Calculated properties

With PBEsol, we obtain for a slab cut parallel to the (001) plane of MgZrSb (slab thickness of about 7 Å, indexed in the ordered cell, Mg atoms nearest the surface replaced with Zn) an electronic density of states near the Fermi level (within about 0.2 eV) of 0.480 states/eV per atom.

Calculations on the (11-20) surface of Zr2NiP2 (space group P63/mmc) (3.7 Å film) with HSE06 yield an electronic density of states near the Fermi level (within about 0.2 eV) of 0.583 states/eV per atom.

Calculations on the (10-10) surface of Sc4IrCu2Zn (space group R-3m) (5.3 Å film) with rev-vdW-DF2 yield an electronic density of states near the Fermi level (within about 0.2 eV) of 0.920 states/eV per atom.

Calculations on the (11-20) facet of Ag4Al3 (space group R3m) (d_slab = 5.8 Å) with r²SCAN (remark: doubtful) yield an electronic density of states near the Fermi level (within about 0.2 eV) of 0.248 states/eV per atom.